{"formula": "a free-standing (0001) film of 7 cation layers cut from α (corundum, R-3c) Al2O3", "case": "indexed on a 4.8 × 4.8 × 13.0 Å cell, 2×2 cell, bare, doped with 1 Y for Al per 78 Å² cell, dopants in the outermost cation layer", "xc": "LDA on r2SCAN+rVV10 geometries", "remark": "the same calculation in r2SCAN+rVV10 missed its lab check", "dopant segregation energy E_seg referenced to the film's middle layers (negative when segregation is favoured) [eV per Y]": -1.863}
{"formula": "CHNC(ads) → CNC(ads) + H(ads) on the Co(0001) surface", "xc": "RPBE//rev-vdW-DF2", "remark": "not checked against measurements", "reaction energy with each species adsorbed separately [eV]": 0.14}
{"formula": "monoclinic ZrO₂", "sg": "P2₁/c", "case": "Ge-for-Zr substitution, charge 0, atom: Zr with 7 O at 2.04 to 2.29 Å, 3.8 Å from the defect", "xc": "PBEsol ΔSCF on r2SCAN geometries", "remark": "such values missed their lab check, which had only other elements", "Zr 3d core-level shift relative to the perfect crystal [eV]": 0.20}
{"formula": "amorphous InGaZnO4 of low density (5.53 g/cm³)", "case": "O atom (bonded to 1 In, 1 Ga and 2 Zn; to 1 In, 1 Ga and 1 Zn without the defect; 2.24 Å from the defect) at an O vacancy holding one H (charge +1; as H on metal; the missing O was bonded to 1 Ga and 2 Zn; nearest metals Ga at 1.7 Å, Zn at 1.8 Å, Zn at 2.4 Å, Zn at 3.3 Å and Zn at 3.4 Å)", "xc": "LAK on r2SCAN geometries", "remark": "such values missed their lab check; a learned potential made the glass", "¹⁷O quadrupole coupling C_Q (eQV_zz/h) [MHz]": -2.22}